{"formula": "Bi2Ge3O9", "sg": "P6_3/m", "case": "H-on-O substitution (H(O)) (next to 1 Ge), 1 of 18 replaced", "xc": "HSE06", "calculated widest gap near the Fermi level [eV]": 2.581, "calculated gap between filled and empty levels [eV]": 1.493, "net spin moment of the cell [μB]": 1, "largest spin moment on one atom [μB]": 0.153}
{"formula": "(10-10)-oriented RuV2 surface", "sg": "P-3m1", "case": "10.7-Å-thick slab", "xc": "HSE06", "density of states within about 0.2 eV of the Fermi level [states/eV per atom]": 0.664}
{"formula": "SnTe2", "sg": "C2/m", "case": "Sb substituting for Te, 1 in 16", "xc": "LDA", "density of states within about 0.4 eV of the Fermi level [states/eV per atom]": 0.525}
{"formula": "(100)-oriented AlCoCu surface", "sg": "P2_1/m", "case": "11.5-Å-thick slab", "xc": "HSE03", "calculated band gap [eV]": 0.0}
{"formula": "D022 Pd3Ta", "case": "Y-on-Pd substitution (Y(Pd)) (site 2 of 2), 1 of 27 replaced", "xc": "HSE06", "density of states within about 0.4 eV of the Fermi level [states/eV per atom]": 0.368}
{"formula": "AgMg2Y", "sg": "F-43m", "xc": "PBEsol", "elastic constant C44 [GPa]": 39.42, "Poisson's ratio (Hill average)": 0.303, "longitudinal speed of sound in a polycrystal [km/s]": 4.377, "transverse speed of sound in a polycrystal [km/s]": 2.325, "elastic Debye temperature [K]": 277.7}
{"formula": "AuIn8", "sg": "I4/mmm", "case": "(100) surface, 9.8 Å film", "xc": "r2SCAN", "work function [eV]": 3.9}
{"formula": "NbCoSi", "sg": "P4/nmm", "case": "(001) surface, 6.2 Å film", "xc": "HSE06", "density of states within about 0.2 eV of the Fermi level [states/eV per atom]": 0.362}
{"formula": "Cu5O8Zn", "sg": "I-4m2", "xc": "optB86b-vdW", "density of states within about 0.4 eV of the Fermi level [states/eV per atom]": 0.707, "spin polarisation near the Fermi level [%]": 27.05, "largest spin moment on one atom [μB]": 0.631}
{"formula": "La2Rh3ZnP4", "sg": "P-4m2", "case": "Li substituting for Zn, 1 in 4", "xc": "HSE06", "substitution energy [eV]": -0.7}
{"formula": "(11-20)-oriented AlAs4Ga4Sb surface", "sg": "R3m", "case": "8.1-Å-thick slab", "xc": "optPBE-vdW", "remark": "doubtful: it includes the strain energy of another functional's geometry", "surface energy [J/m2]": 0.6}
{"formula": "ReSeTe", "case": "neutral Se vacancy (site 1 of 2) in a sheet, 36-atom cell", "xc": "PBEsol", "ionization energy [eV]": 4.6}
{"formula": "(11-20)-oriented CoNi2Pd surface", "sg": "P-6m2", "case": "7.7-Å-thick slab", "xc": "r2SCAN", "work function [eV]": 4.4}
{"formula": "BrKO3", "sg": "R3m", "xc": "r2SCAN", "lattice constant a [Å]": 5.952, "lattice constant c [Å]": 8.204, "density [g/cm³]": 3.305, "mean distance to the nearest neighbour [Å]": 1.914, "mean distance from Br to its 3 nearest neighbours [Å]": 1.673, "lab value": "a = 6.011, c = 8.152 Å, density 3270 kg/m³ (291 K)"}
{"formula": "HfPtS4", "sg": "P-3m1", "case": "neutral S-on-Pt antisite, 24-atom cell, from the pure elements", "xc": "rev-vdW-DF2", "defect formation energy [eV]": 2.3}
{"formula": "Br2Se2Zr", "sg": "C2/m", "case": "S-on-Br substitution (S(Br)), 1 of 12 replaced", "xc": "r2SCAN+D3(BJ)-ATM", "calculated widest gap near the Fermi level [eV]": 0.931, "calculated gap between filled and empty levels [eV]": 0.318}